First-principles data

BaIn2Sb2 (space group R-3m, no. 166); r2SCAN+rVV10; Ba 5p orbital occupancy per atom: 6.0; EF-referenced center of mass of the occupied Ba 5p partial DOS: -14.53 eV; In 5s orbital occupancy per atom: 1.2; EF-referenced center of mass of the occupied In 5s partial DOS: -6.38 eV; In 5p orbital occupancy per atom: 1.9; Sb 5s orbital occupancy per atom: 1.6
La6CoCl11 (space group P42/n); r2SCAN+rVV10; calculated minimum vertical gap between the valence and conduction bands: 0.90 eV
CaCoOsO6 (space group P312, no. 149); r2SCAN+U; calculated minimum vertical gap between the valence and conduction bands: 0.44 eV; calculated band gap in the presence of spin-orbit coupling: 0.34 eV
BaAlF5 (space group P2_12_12_1, no. 19); DFT-r2SCAN; 11 component of the elastic stiffness tensor in Voigt notation: 51.1 GPa; 12 component of the elastic stiffness tensor in Voigt notation: 39.6 GPa; 13 component of the elastic stiffness tensor in Voigt notation: 14.1 GPa; 22 component of the elastic stiffness tensor in Voigt notation: 85.6 GPa; 23 component of the elastic stiffness tensor in Voigt notation: 39.7 GPa; 33 component of the elastic stiffness tensor in Voigt notation: 133 GPa
TiVCAs (space group P6_3mc, no. 186); DFT-r2SCAN; magnitude of the As quadrupole coupling constant: 77.1 MHz; highest As NQR frequency: 38.5 MHz
Tl3AcAs2O6 (space group P-3m1, no. 164); DFT-r2SCAN; density-of-states mass of conduction electrons: 12 mₑ; effective density of states at the conduction band edge at 300 K: 9.8e+20 cm^-3; CB1–CB2 separation: 0.00 eV; valence-band hole effective mass: 1.2 mₑ; valence-band density-of-states effective mass: 3.4 mₑ; NV (300 K): 1.6e+20 cm^-3
ScMoGe (space group Pnma); DFT-r2SCAN; average partial charge on scandium by Bader partitioning: 1.50 e; average partial charge on molybdenum by Bader partitioning: -0.13 e; average partial charge on germanium by Bader partitioning: -1.37 e
Pt6Zn5In (space group Immm, no. 71); DFT-r2SCAN; average atomic basin volume of platinum from Bader analysis: 18.6 Å3; average atomic basin volume of zinc from Bader analysis: 10.3 Å3; average atomic basin volume of indium from Bader analysis: 13.5 Å3